Computed values

Calculations on MnHfC [P-62m] with DFT (r2SCAN) yield an elastic constant (C11) of 492 GPa, an elastic constant (C12) of 183 GPa, an elastic constant (C13) of 140 GPa, an elastic constant (C33) of 532 GPa and an elastic constant (C44) of 197 GPa. Calculations on TlZnVF6 [Imma] with r2SCAN+U yield a Neel temperature of 1.9 K, a mean field temperature of 6.9 K, a Curie Weiss temperature of -6.9 K, a magnon bandwidth of 1.8 meV, a fastest magnon speed of 0.99 km/s and a slowest magnon speed of 0.20 km/s. With r2SCAN+rVV10, we obtain for C6H8N12Zn [P-1] a hole mass (at 3° from b) of 7.3 m_e. With DFT (r2SCAN), we obtain for AlZn3Pd2 [C2/c] an electrons per atom (filled shells, Pd 4d) of 9.5, a band centre from the Fermi level (filled shells, Pd 4d) of -3.56 eV, an electrons per atom (filled shells, Zn 3d) of 10, a band centre from the Fermi level (filled shells, Zn 3d) of -7.75 eV, an electrons per atom (filled shells, Al 3p) of 2.8 and a band centre from the Fermi level (filled shells, Al 3p) of -3.97 eV. Calculations on Y2SiSe [I41/amd] with DFT (r2SCAN) yield a nearest neighbours (Y–Si) of 2.87 Å and a nearest neighbours (Y–Se) of 2.91 Å. Calculations on IrO2 [P42/mnm] with DFT (r2SCAN) yield a unscreened plasma energy of free electrons of 3.92 eV, a least unscreened plasma energy over polarisations of 3.20 eV, a lowest plasmon of 8.73 eV, a sunlight absorbed by an opaque piece of 60 %, a daylight through a 10 nm film of 79 % and a width of hyperbolic range of 0.00 eV. With DFT (r2SCAN), we obtain for InAgK2F6 [R-3] a distance to the next valence band of 0.00 eV. Calculations on BiAg [P21/m] with r2SCAN+rVV10 yield a states at the Fermi level of 0.43 per eV per atom. Calculations on Ca2Pd5Ga4 [Fmmm] with DFT (r2SCAN) yield a volume of 18.8 Å³ per atom. Calculations on Zn2Rh4TiGe [P4/mmm] with DFT (r2SCAN) yield a field gradient Vzz (Ge) of -0.55 ×10²¹ V/m², a field gradient's asymmetry (Ge) of 0.00, a quadrupole coupling size (Ge) of 2.60 MHz and a highest NQR line (Ge) of 0.433 MHz. Calculations on Ag3Li4RbF12 [Im-3] with DFT (r2SCAN) yield a net moment of 0.10 μB per atom. Calculations on ordered Cr2In0.5Al0.5C [P-6m2] with DFT (r2SCAN) yield a states at the Fermi level per eV per atom of its element (Cr 3d) of 0.61, a states at the Fermi level per eV per atom of its element (In 5s) of 0.025, a states at the Fermi level per eV per atom of its element (In 5p) of 0.33, a states at the Fermi level per eV per atom of its element (Al 3p) of 0.13 and a states at the Fermi level per eV per atom of its element (C 2p) of 0.096. With DFT (r2SCAN), we obtain for the 193Ir Mössbauer spectrum of Yb3Ir3Ga8 [Immm] a mean isomer shift against Ir metal of -0.28 mm/s. Calculations on Rb2AgMnS4 [Fddd] with r2SCAN+rVV10 yield a volume of 26.8 Å³ per atom. With DFT (r2SCAN), we obtain for CuIr2YB [P4/mmm] a mean interband ε2 from 800 to 2500 nm of 11. Calculations on NiSnF6 [R-3] with r2SCAN+U shifted to the HSE06 gap yield a refractive index at 589 nm (across c) of 1.51 and a refractive index at 589 nm (along c) of 1.52. Calculations on Ce2Ni7-type Ni7La2 with DFT (r2SCAN) yield an elastic constant (C11) of 197 GPa, an elastic constant (C12) of 114 GPa, an elastic constant (C13) of 85.6 GPa, an elastic constant (C33) of 211 GPa and an elastic constant (C44) of 46.9 GPa. With DFT (r2SCAN), we obtain for Be3Zn4Si3O12S [P-43n] a bulk over shear modulus of 2.28, a longitudinal sound speed of 7.60 km/s, a transverse sound speed of 3.99 km/s, a mean sound speed of 4.47 km/s, a Debye temperature of 588 K and a minimum lattice thermal conductivity of 1.7 W/(m K). Calculations on Ba2YCu2InO7 [P4/mmm] with r2SCAN+U yield a field gradient Vzz (Cu) of -5.27 ×10²¹ V/m², a field gradient's asymmetry (Cu) of 0.00, a quadrupole coupling size (Cu) of 28.0 MHz, a highest NQR line (Cu) of 14.0 MHz, a field gradient Vzz (In) of -34.4 ×10²¹ V/m² and a field gradient's asymmetry (In) of 0.00. With DFT (r2SCAN), we obtain for RaC2O4·H2O [C2/m] a field gradient Vzz (C) of 3.76 ×10²¹ V/m² and a field gradient's asymmetry (C) of 0.24. With hybrid DFT (HSE06), we obtain for AlGeTe3 [P-31m] a calculated least direct gap of 1.78 eV, a calculated band gap with spin-orbit coupling of 1.39 eV and a calculated least direct gap with spin-orbit coupling of 1.47 eV. With DFT (r2SCAN), we obtain for Co3Sr4C5 [P-1] a net moment of 0.00 μB per atom. Calculations on PtY2Ge [P21/m] with DFT (r2SCAN) yield a volume of 22.9 Å³ per atom. Calculations on BaAg2GeSe2S2 [C2] with r2SCAN+rVV10 yield a mean electron mass of 0.37 electron masses.